r²SCAN run on TiTe2, 2D slab finished: WF = 5.0 eV
SevenNet-0 (machine-learned potential) run on Ti2HfSr3O9 [P4/mmm], at 16 GPa finished: average volume per atom = 12 Å³/atom